Calculated properties

When the O interstitial at a ⟨100⟩ edge dislocation in cubic molybdenum (Mo) (space group Im3̄m, cubic) (Burgers vector ⟨100⟩, line along ⟨011⟩, glide plane (011), one defect per 8.9 Å of line) is calculated with PBEsol, the distance from O to its nearest atom (at the core) is 2.02 Å, the Löwdin charge of O (at the core) is -0.54 e, the distance of its best site from the core's centre is 1.8 Å and the excess Voronoi volume of its best site in the clean core is 13.5 %.

We ran r²SCAN on O on C's site at the C core of the basal 90° Shockley partial in SiC (space group P63mc) (4H polytype, Burgers vector 1/3⟨1-100⟩, line along ⟨11-20⟩, glide plane (0001), core structure: glide set, with the double-period reconstruction, one defect per 12.3 Å of line) and found that its distance from O to its nearest atom (at the core, charge 0) is 1.74 Å, its Löwdin charge of O (at the core, charge 0) is -0.73 e, its distance of its best site from the core's centre (charge 0) is 0.3 Å and its excess Voronoi volume of its best site in the clean core (charge 0) is -4.7 %.